{"compound": "CuNaS", "space_group": "P4/nmm", "system": "(001)-plane biaxial strain: +2%", "method": "DFT-r2SCAN", "theoretical direct gap E_g,dir [eV]": 0.797}
{"compound": "iron oxychloride", "space_group": "P2/c", "system": "-1% [100] uniaxial strain", "method": "LDA+U", "maximum site-projected spin moment [Bohr magnetons]": 4.009}